Simulation summary

Formula, System, Theory, Remark, Activation barrier from the separately adsorbed reactants [eV]
step in which adsorbed CHICO and adsorbed O react to give adsorbed CICO and adsorbed OH on Ru(0001), -, RPBE//rev-vdW-DF2, further bonds break past the saddle; the top lies below the separated reactants or products, 1.83
surface reaction MoO2Br2(ads) + H(ads) → MoO2Br(ads) + HBr(ads) on Mo(110) bearing 10.7 preadsorbed H per nm², slab cell with a surface area of 1.12 nm², RPBE//rev-vdW-DF2, "it may split as it lands; only an estimate, as no saddle converged", 2.44